Calculated properties

SrAg5Sn2 in Immm was studied in r2SCAN meta-GGA, where its R at λ = 450 nm equals 46 %, its R at λ = 550 nm equals 62 %, its R at λ = 633 nm equals 65 % and its R at λ = 650 nm equals 65 %.

Within r2SCAN meta-GGA, Mg11 Y1 in I4$_1$/amd, no. 141 is found to have a R at λ = 450 nm of 81 %, a R at λ = 550 nm of 81 %, a R at λ = 633 nm of 81 % and a R at λ = 650 nm of 81 %.

Ba1 Sn1 in Cmcm, no. 63 was studied in r2SCAN meta-GGA, where its R at λ = 450 nm equals 48 %, its R at λ = 550 nm equals 42 %, its R at λ = 633 nm equals 42 % and its R at λ = 650 nm equals 42 %.

Within r2SCAN meta-GGA, Ag1 Ba2 Ge4 Pt3 in P$\bar{4}$m2, no. 115 is found to have a R at λ = 450 nm of 47 %, a R at λ = 550 nm of 51 %, a R at λ = 633 nm of 63 % and a R at λ = 650 nm of 64 %.